DFT results

Calculations on LuAlB4 (Pbam) (r2SCAN structure, axes c < a < b) with hybrid DFT (HSE06) yield a ballistic conductance per unit area across the (001) plane of 0.444 ×10¹⁵ S/m², a ballistic conductance per unit area across the (100) plane of 0.254 ×10¹⁵ S/m², a ballistic conductance per unit area across the (010) plane of 0.255 ×10¹⁵ S/m², a ballistic conductance per unit area across the (110) plane of 0.254 ×10¹⁵ S/m², a ballistic conductance per unit area across the (101) plane of 0.405 ×10¹⁵ S/m² and a ballistic conductance per unit area across the (011) plane of 0.432 ×10¹⁵ S/m².

With DFT-PBEsol, we obtain for YRu2Ge2 (I4/mmm) (r2SCAN structure) a ballistic conductance per unit area across the (001) plane of 0.668 ×10¹⁵ S/m², a ballistic conductance per unit area across the (100) plane of 0.461 ×10¹⁵ S/m², a ballistic conductance per unit area across the (110) plane of 0.450 ×10¹⁵ S/m², a ballistic conductance per unit area across the (101) plane of 0.508 ×10¹⁵ S/m² and a ballistic conductance per unit area across the (111) plane of 0.461 ×10¹⁵ S/m².

Calculations on Li2IrGa (F-43m) (r2SCAN structure) with hybrid DFT (HSE06) yield a ballistic conductance per unit area across the (001) plane of 0.763 ×10¹⁵ S/m², a ballistic conductance per unit area across the (110) plane of 0.735 ×10¹⁵ S/m² and a ballistic conductance per unit area across the (111) plane of 0.729 ×10¹⁵ S/m².

With hybrid DFT (HSE06), we obtain for BaRh2Ge2 (I4/mmm) (r2SCAN structure) a ballistic conductance per unit area across the (001) plane of 0.262 ×10¹⁵ S/m², a ballistic conductance per unit area across the (100) plane of 0.188 ×10¹⁵ S/m², a ballistic conductance per unit area across the (110) plane of 0.193 ×10¹⁵ S/m², a ballistic conductance per unit area across the (101) plane of 0.216 ×10¹⁵ S/m² and a ballistic conductance per unit area across the (111) plane of 0.205 ×10¹⁵ S/m².

Calculations on rock-salt LaS (Fm-3m) (r2SCAN structure) with LAK (remark: without dispersion, so weakly bound layers or chains may lie too far apart) yield a ballistic conductance per unit area across the (001) plane of 0.642 ×10¹⁵ S/m², a ballistic conductance per unit area across the (110) plane of 0.662 ×10¹⁵ S/m² and a ballistic conductance per unit area across the (111) plane of 0.671 ×10¹⁵ S/m².

With hybrid DFT (HSE06), we obtain for Li2PdGa (F-43m) (remark: not checked against measurements) a ballistic conductance per unit area across the (001) plane of 0.942 ×10¹⁵ S/m², a ballistic conductance per unit area across the (110) plane of 0.895 ×10¹⁵ S/m², a ballistic conductance per unit area across the (111) plane of 0.915 ×10¹⁵ S/m² and a ⟨G/A⟩ in the ballistic limit, averaged over all plane normals of 0.916 ×10¹⁵ S/m².

With DFT-PBEsol, we obtain for pyrite-type AuSb2 (r2SCAN structure) a ballistic conductance per unit area across the (001) plane of 0.486 ×10¹⁵ S/m², a ballistic conductance per unit area across the (110) plane of 0.441 ×10¹⁵ S/m² and a ballistic conductance per unit area across the (111) plane of 0.446 ×10¹⁵ S/m².

Calculations on Pd2B (Pnnm) (r2SCAN structure, axes c < a < b) with DFT (r2SCAN) yield a ballistic conductance per unit area across the (001) plane of 0.430 ×10¹⁵ S/m², a ballistic conductance per unit area across the (100) plane of 0.588 ×10¹⁵ S/m², a ballistic conductance per unit area across the (010) plane of 0.860 ×10¹⁵ S/m², a ballistic conductance per unit area across the (110) plane of 0.697 ×10¹⁵ S/m², a ballistic conductance per unit area across the (101) plane of 0.519 ×10¹⁵ S/m² and a ballistic conductance per unit area across the (011) plane of 0.547 ×10¹⁵ S/m².

Calculations on Re2P (Pnma) (r2SCAN structure, axes b < a < c) with hybrid DFT (HSE06) yield a ballistic conductance per unit area across the (001) plane of 0.586 ×10¹⁵ S/m², a ballistic conductance per unit area across the (100) plane of 0.456 ×10¹⁵ S/m², a ballistic conductance per unit area across the (010) plane of 0.569 ×10¹⁵ S/m², a ballistic conductance per unit area across the (110) plane of 0.533 ×10¹⁵ S/m², a ballistic conductance per unit area across the (101) plane of 0.507 ×10¹⁵ S/m² and a ballistic conductance per unit area across the (011) plane of 0.585 ×10¹⁵ S/m².

With r2SCAN with spin–orbit coupling, we obtain for CaCuBi (P63/mmc) (r2SCAN structure) (remark: without dispersion, so weakly bound layers or chains may lie too far apart; its Fermi surface is small, so slight doping could change this greatly; it has a gap, or nearly one, in some functional, so may be no metal) a ballistic conductance per unit area across the (0001) plane of 0.0150 ×10¹⁵ S/m², a ballistic conductance per unit area across the (10-10) plane of 0.0368 ×10¹⁵ S/m², a ballistic conductance per unit area across the (11-20) plane of 0.0374 ×10¹⁵ S/m² and a ballistic conductance per unit area across the (10-11) plane of 0.0338 ×10¹⁵ S/m².

With LAK, we obtain for Lu3Ru2Ge3 (Cmcm) (r2SCAN structure, axes a < b < c) a ballistic conductance per unit area across the (001) plane of 0.158 ×10¹⁵ S/m², a ballistic conductance per unit area across the (100) plane of 0.314 ×10¹⁵ S/m², a ballistic conductance per unit area across the (010) plane of 0.199 ×10¹⁵ S/m², a ballistic conductance per unit area across the (110) plane of 0.298 ×10¹⁵ S/m², a ballistic conductance per unit area across the (101) plane of 0.304 ×10¹⁵ S/m² and a ballistic conductance per unit area across the (011) plane of 0.186 ×10¹⁵ S/m².

Calculations on LiLaSn2 (Cmcm) (r2SCAN structure, axes c < a < b) with LAK yield a ballistic conductance per unit area across the (111) plane of 0.255 ×10¹⁵ S/m².

With DFT-PBEsol, we obtain for L12 ScPt3 (Pm-3m) (r2SCAN structure) a ballistic conductance per unit area across the (001) plane of 0.714 ×10¹⁵ S/m², a ballistic conductance per unit area across the (110) plane of 0.720 ×10¹⁵ S/m² and a ballistic conductance per unit area across the (111) plane of 0.754 ×10¹⁵ S/m².

Calculations on ZrIr (Cmcm) (r2SCAN structure, axes a < c < b) with DFT (r2SCAN) yield a ballistic conductance per unit area across the (111) plane of 0.548 ×10¹⁵ S/m².

Calculations on BaPtIn2 (Cmcm) (r2SCAN structure, axes a < c < b) with hybrid DFT (HSE06) yield a ballistic conductance per unit area across the (001) plane of 0.362 ×10¹⁵ S/m², a ballistic conductance per unit area across the (100) plane of 0.343 ×10¹⁵ S/m², a ballistic conductance per unit area across the (010) plane of 0.301 ×10¹⁵ S/m², a ballistic conductance per unit area across the (110) plane of 0.334 ×10¹⁵ S/m², a ballistic conductance per unit area across the (101) plane of 0.340 ×10¹⁵ S/m² and a ballistic conductance per unit area across the (011) plane of 0.364 ×10¹⁵ S/m².

Calculations on Y2ReC2 (Pnma) (r2SCAN structure, axes b < a < c) with DFT-PBEsol yield a ballistic conductance per unit area across the (001) plane of 0.234 ×10¹⁵ S/m², a ballistic conductance per unit area across the (100) plane of 0.331 ×10¹⁵ S/m², a ballistic conductance per unit area across the (010) plane of 0.230 ×10¹⁵ S/m², a ballistic conductance per unit area across the (110) plane of 0.292 ×10¹⁵ S/m², a ballistic conductance per unit area across the (101) plane of 0.300 ×10¹⁵ S/m² and a ballistic conductance per unit area across the (011) plane of 0.254 ×10¹⁵ S/m².

With r2SCAN with spin–orbit coupling, we obtain for LaRuGe (P4/nmm) (r2SCAN structure) a ballistic conductance per unit area across the (001) plane of 0.486 ×10¹⁵ S/m², a ballistic conductance per unit area across the (100) plane of 0.404 ×10¹⁵ S/m², a ballistic conductance per unit area across the (110) plane of 0.417 ×10¹⁵ S/m², a ballistic conductance per unit area across the (101) plane of 0.459 ×10¹⁵ S/m² and a ballistic conductance per unit area across the (111) plane of 0.442 ×10¹⁵ S/m².

With LAK, we obtain for ZrGa2-type Al2Ti (r2SCAN structure, axes a < c < b) a ballistic conductance per unit area across the (111) plane of 0.417 ×10¹⁵ S/m².

With r2SCAN with spin–orbit coupling, we obtain for CaPdCd (Pnma) (r2SCAN structure, axes b < a < c) a ballistic conductance per unit area across the (111) plane of 0.497 ×10¹⁵ S/m².

Calculations on YRh2Ge2 (I4/mmm) (r2SCAN structure) with DFT-PBEsol yield a ballistic conductance per unit area across the (001) plane of 0.574 ×10¹⁵ S/m², a ballistic conductance per unit area across the (100) plane of 0.412 ×10¹⁵ S/m², a ballistic conductance per unit area across the (110) plane of 0.401 ×10¹⁵ S/m², a ballistic conductance per unit area across the (101) plane of 0.442 ×10¹⁵ S/m² and a ballistic conductance per unit area across the (111) plane of 0.427 ×10¹⁵ S/m².

With DFT-PBEsol, we obtain for Lu2NiSn6 (Cmmm) (r2SCAN structure, axes a < c < b) a ballistic conductance per unit area across the (001) plane of 0.444 ×10¹⁵ S/m², a ballistic conductance per unit area across the (100) plane of 0.524 ×10¹⁵ S/m², a ballistic conductance per unit area across the (010) plane of 0.246 ×10¹⁵ S/m², a ballistic conductance per unit area across the (110) plane of 0.518 ×10¹⁵ S/m², a ballistic conductance per unit area across the (101) plane of 0.471 ×10¹⁵ S/m² and a ballistic conductance per unit area across the (011) plane of 0.440 ×10¹⁵ S/m².

With LAK, we obtain for CrB-type YSi (Cmcm) (remark: not checked against measurements) a ballistic conductance per unit area across the (111) plane of 0.514 ×10¹⁵ S/m² and a ⟨G/A⟩ in the ballistic limit, averaged over all plane normals of 0.419 ×10¹⁵ S/m².

With r2SCAN with spin–orbit coupling, we obtain for LaPd (Cmcm) (remark: not checked against measurements) a ballistic conductance per unit area across the (111) plane of 0.653 ×10¹⁵ S/m² and a ⟨G/A⟩ in the ballistic limit, averaged over all plane normals of 0.606 ×10¹⁵ S/m².

With DFT-PBEsol, we obtain for Pt3Sb2 (Ibam) (r2SCAN structure, axes c < a < b) a ballistic conductance per unit area across the (111) plane of 0.325 ×10¹⁵ S/m².

Calculations on KB6 (Pm-3m) (r2SCAN structure) with hybrid DFT (HSE06) yield a ballistic conductance per unit area across the (001) plane of 0.408 ×10¹⁵ S/m², a ballistic conductance per unit area across the (110) plane of 0.431 ×10¹⁵ S/m² and a ballistic conductance per unit area across the (111) plane of 0.420 ×10¹⁵ S/m².

Calculations on YPd5Al2 (I4/mmm) (r2SCAN structure) with LAK yield a ballistic conductance per unit area across the (001) plane of 0.230 ×10¹⁵ S/m², a ballistic conductance per unit area across the (100) plane of 0.380 ×10¹⁵ S/m², a ballistic conductance per unit area across the (110) plane of 0.430 ×10¹⁵ S/m², a ballistic conductance per unit area across the (101) plane of 0.379 ×10¹⁵ S/m² and a ballistic conductance per unit area across the (111) plane of 0.423 ×10¹⁵ S/m².

Calculations on TaCr2 (P63/mmc) (r2SCAN structure) with hybrid DFT (HSE06) yield a ballistic conductance per unit area across the (0001) plane of 0.650 ×10¹⁵ S/m², a ballistic conductance per unit area across the (10-10) plane of 0.526 ×10¹⁵ S/m², a ballistic conductance per unit area across the (11-20) plane of 0.538 ×10¹⁵ S/m² and a ballistic conductance per unit area across the (10-11) plane of 0.552 ×10¹⁵ S/m².

Calculations on V2GaC (P63/mmc) with LAK (remark: not checked against measurements) yield a ballistic conductance per unit area across the (0001) plane of 0.419 ×10¹⁵ S/m², a ballistic conductance per unit area across the (10-10) plane of 0.708 ×10¹⁵ S/m², a ballistic conductance per unit area across the (11-20) plane of 0.702 ×10¹⁵ S/m², a ballistic conductance per unit area across the (10-11) plane of 0.703 ×10¹⁵ S/m² and a ⟨G/A⟩ in the ballistic limit, averaged over all plane normals of 0.631 ×10¹⁵ S/m².

With LAK, we obtain for MoIr3 (P63/mmc) (r2SCAN structure) a ballistic conductance per unit area across the (0001) plane of 0.762 ×10¹⁵ S/m², a ballistic conductance per unit area across the (10-10) plane of 0.752 ×10¹⁵ S/m², a ballistic conductance per unit area across the (11-20) plane of 0.747 ×10¹⁵ S/m² and a ballistic conductance per unit area across the (10-11) plane of 0.845 ×10¹⁵ S/m².

With DFT-PBEsol, we obtain for Pd5AlI2 (I4/mmm) (r2SCAN structure) (remark: without dispersion, so weakly bound layers or chains may lie too far apart) a ballistic conductance per unit area across the (001) plane of 0.0773 ×10¹⁵ S/m², a ballistic conductance per unit area across the (100) plane of 0.201 ×10¹⁵ S/m², a ballistic conductance per unit area across the (110) plane of 0.243 ×10¹⁵ S/m², a ballistic conductance per unit area across the (101) plane of 0.199 ×10¹⁵ S/m² and a ballistic conductance per unit area across the (111) plane of 0.241 ×10¹⁵ S/m².

Calculations on MgAlSi (Pnma) with DFT-PBEsol (remark: not checked against measurements) yield a ballistic conductance per unit area across the (111) plane of 0.606 ×10¹⁵ S/m² and a ⟨G/A⟩ in the ballistic limit, averaged over all plane normals of 0.547 ×10¹⁵ S/m².

Calculations on B2 IrGa (r2SCAN structure) with DFT (r2SCAN) yield a ballistic conductance per unit area across the (001) plane of 0.423 ×10¹⁵ S/m², a ballistic conductance per unit area across the (110) plane of 0.398 ×10¹⁵ S/m² and a ballistic conductance per unit area across the (111) plane of 0.399 ×10¹⁵ S/m².